Crystal	Symmetry	Case	Functional	Remark	Result
wurtzite AlN:Mg (12.5% of cation sites) with compensating N vacancies (4.17% of N sites)	-	stress-free, one quasi-random Al42Mg6N46 cell, single domain	r2SCAN+rVV10	not checked against measurements	piezoelectric constant e33 1.72 C/m²; piezoelectric constant e31 -0.60 C/m²; piezoelectric constant e15 -0.35 C/m²; piezoelectric constant e31,f of a clamped film -1.20 C/m²
alpha-Al$_{2}$O$_{3}$	-	$\mathrm{Br_{i}}$ diffusion, path: the lowest for long-range travel, charge -1	PBEsol	not checked against measurements	migration barrier 1.29 eV; migration volume (positive if pressure raises the barrier) -1.7 Å³; slope of the migration barrier with tensile biaxial strain in the (001) plane 62 meV/%; slope of the migration barrier with tensile strain under uniaxial stress along [100] (minimum over orientations) -4 meV/%; slope of the migration barrier with tensile strain under uniaxial stress along [100] (maximum over orientations) 58 meV/%
m-HfO$_{2}$ (space group P21/c) with substitutional Sc at 6.25% of cation sites and F at 3.12% of anion sites	-	stress-free, one quasi-random Hf30Sc2O62F2 cell	r2SCAN+rVV10	-	mean static permittivity (at fixed strain) 16.9; lowest principal static permittivity (at fixed strain) 14.1; middle principal static permittivity (at fixed strain) 17.7; highest principal static permittivity (at fixed strain) 19.0
underdense amorphous InGaZnO$_{4}$ of density 5.53 g/cm³	-	In atom (bonded to 5 O at 2.04 to 2.30 Å), defect-free, quenched sample 1	r2SCAN with semicore states	such values missed their lab check, which had only other elements; a learned potential made the glass	quadrupole coupling C_Q of ¹¹⁵In -305 MHz
Si(111), with one Cl on each top Si atom	-	etch step (*Si)3SiCl + MeOH(g) → (*Si)3Si(OCH3) + HCl(g) (MeOH replacing Cl), 1.15 nm² cell	RPBE//r2SCAN+rVV10	r2SCAN+rVV10 missed its lab check on barriers	activation barrier (from the adsorbed state) 2.51 eV; transition-state energy (relative to the separated reactants) 2.60 eV; reverse barrier (from the adsorbed products) 2.33 eV; overall barrier (largest rise from any state to a later one, desorption included) 2.60 eV
anatase TiO2	I41/amd	N on O's site next to interstitial H, charge 0, atom: Ti with 5 O at 1.89 to 2.01 Å, 1 N at 2.00 Å and 1 H at 2.38 Å, 2.0 Å from the defect	r2SCAN ΔSCF	such values missed their lab check, which had only other elements	core-level Ti 2p binding-energy shift (relative to the perfect crystal) -0.32 eV; initial-state part of the Ti 2p shift (relative to the perfect crystal) -0.26 eV; final-state (screening) part of the Ti 2p shift (relative to the perfect crystal) -0.06 eV
the aqueous conversion of [Ti(OH)3(H2O)3] (octahedral, doublet) to [Ti(OH)3(H2O)] (tetrahedral, doublet)	-	balanced by liquid water	PBE0-D3(BJ)/SMD//B3LYP-D4 with no outer waters	not checked against measurements	standard Gibbs energy change at 25 °C 9.0 kJ/mol
Hf(MeCp)2Me(OMe) adsorbed on Ru(0001), with a quarter layer of O in hcp hollows (2×2)	-	coverage 0.57 per nm², intact	vdW-DF2	not checked against measurements; at best metastable, as a reacted form is lower in r2SCAN+rVV10	adsorption energy (negative if bound) -0.79 eV
GaF$_{3}$(01$\bar{1}$2) (5-fold-coordinated site)	-	reaction Ga* + 3 F* + TMEDA(g) → Ga vacancy + GaF3(TMEDA)(g) (TMEDA = tetramethylethylenediamine) at a top Ga atom (originally bonded to 5 F), 2.01 nm² cell	ωB97M-V//r2SCAN+rVV10	not checked against measurements	overall reaction energy per atom removed 2.28 eV
Cu substituting for Al at the Σ3 (111)[1$\bar{1}$0] symmetric tilt grain boundary in RhAl with the CsCl structure	-	substituting on the most compressed Al site, one solute atom per 0.61 nm²	r²SCAN	not checked against measurements	segregation energy from a substitutional site in bulk RhAl (negative if bound) 0.15 eV
F atom transfer from adsorbed SiF$_{3}$CH$_{3}$ to the Si-terminated CoSi$_{2}$(111) surface, leaving SiF$_{2}$CH$_{3}$*	-	-	harmonic transition-state theory on optB88-vdW//rev-vdW-DF2	the same calculation in rev-vdW-DF2 missed its lab check on barriers	log10 of the forward rate constant in s⁻¹ (200 °C) -0.2; log10 of the forward rate constant in s⁻¹ (300 °C) 2.0; log10 of the forward rate constant in s⁻¹ (400 °C) 3.5; log10 of the backward rate constant in s⁻¹ (300 °C, per site at unit coverages) 1.8; log10 of the reaction probability per collision from the gas (300 °C) -10.6
dissociation of adsorbed WO$_{2}$F into adsorbed WOF and O on W(110)	-	-	harmonic transition-state theory on rev-vdW-DF2	this method missed its lab check on barriers	log10 of the forward rate constant in s⁻¹ (200 °C) 11.9; log10 of the forward rate constant in s⁻¹ (300 °C) 12.0; log10 of the forward rate constant in s⁻¹ (400 °C) 12.2; log10 of the backward rate constant in s⁻¹ (300 °C, per site at unit coverages) 6.0